First-principles data

sulvanite Cu3NbTe4 (P-43m, #215) by HSE06 => calculated band gap 1.5 eV
ZnIn2S4 (P3m1) by r2SCAN+rVV10 => calculated least direct gap 0.54 eV; vs expt.: ZnIn2S4 (hexagonal, P63mc): optical gap = 2.44 eV (powder, hydrothermal flower-like particles about 1 um across, approximate value, UV-vis diffuse reflectance)
InAs doped to 10^19.38 cm⁻³ with zinc, grown at 900 °C in 10^−1 bar of hydrogen with the anion chemical potential a fraction 0.8 of the way from the anion-poor to the anion-rich limit, and subsequently annealed at 450 °C by r2SCAN => log10 of the holes per cm³ 19.38, log10 of the compensating charge per cm³ 16.18, log10 of the solubility per cm³ 20.37, supersaturation -0.469 eV
ZnTe containing 10^19.5 Li atoms/cm³, grown at 1000 °C and anion richness 0.85 (0 = anion-poor, 1 = anion-rich) by HSE (33% exact exchange) defect and phase energies in mass action => log10 of the solubility per cm³ 20.46, supersaturation -0.191 eV